First-principles data

Sc5AgAu4 in P4/mmm / r2SCAN meta-GGA / unscreened plasma energy of free electrons 5.32 eV / least unscreened plasma energy over polarisations 4.70 eV / lowest plasmon 11.87 eV / plasmonic quality −ε1/ε2 at 633 nm 0.53 / sunlight absorbed by an opaque piece 41 % / daylight through a 10 nm film 60 %
YAgAl3 in I4mm / r2SCAN meta-GGA / unscreened plasma energy of free electrons 3.94 eV / least unscreened plasma energy over polarisations 2.52 eV / lowest plasmon 13.48 eV / plasmonic quality −ε1/ε2 at 633 nm 0.03 / sunlight absorbed by an opaque piece 41 % / daylight through a 10 nm film 18 %
La4Ag3Au2 in P-3m1 / r2SCAN meta-GGA / unscreened plasma energy of free electrons 3.23 eV / least unscreened plasma energy over polarisations 2.69 eV / lowest plasmon 10.76 eV / plasmonic quality −ε1/ε2 at 633 nm 0.67 / sunlight absorbed by an opaque piece 38 % / daylight through a 10 nm film 35 %
Y3Pd7Si4 in C2/m / r2SCAN meta-GGA / unscreened plasma energy of free electrons 2.80 eV / least unscreened plasma energy over polarisations 2.31 eV / lowest plasmon 15.68 eV / plasmonic quality −ε1/ε2 at 633 nm 0.04 / sunlight absorbed by an opaque piece 44 % / daylight through a 10 nm film 28 %
Ca2Au3Zn in Cm / r2SCAN meta-GGA / unscreened plasma energy of free electrons 5.20 eV / least unscreened plasma energy over polarisations 4.71 eV / lowest plasmon 8.81 eV / plasmonic quality −ε1/ε2 at 633 nm 0.31 / sunlight absorbed by an opaque piece 35 % / daylight through a 10 nm film 33 %
Ni2IrZn6 in P-3m1 / r2SCAN meta-GGA / unscreened plasma energy of free electrons 5.24 eV / least unscreened plasma energy over polarisations 4.37 eV / lowest plasmon 14.05 eV / plasmonic quality −ε1/ε2 at 633 nm 0.30 / sunlight absorbed by an opaque piece 36 % / daylight through a 10 nm film 26 %
Ba2In7Ge in P-4m2 / r2SCAN meta-GGA / unscreened plasma energy of free electrons 4.18 eV / least unscreened plasma energy over polarisations 1.75 eV / lowest plasmon 10.61 eV / plasmonic quality −ε1/ε2 at 633 nm 0.08 / sunlight absorbed by an opaque piece 38 % / daylight through a 10 nm film 19 %
Pd5AlSe in P4/mmm / r2SCAN meta-GGA / unscreened plasma energy of free electrons 3.28 eV / least unscreened plasma energy over polarisations 3.23 eV / lowest plasmon 15.06 eV / plasmonic quality −ε1/ε2 at 633 nm 0.52 / sunlight absorbed by an opaque piece 38 % / daylight through a 10 nm film 24 %